Calculations on rhombohedral ordered In0.2Ga0.8P (space group R3m, #160) (+2% strain along [0001], no Poisson relaxation) with PBEsol yield an elastic strain energy of 4.243 meV per atom and a stress along the uniaxial loading direction (positive for tension) of 3.174 GPa.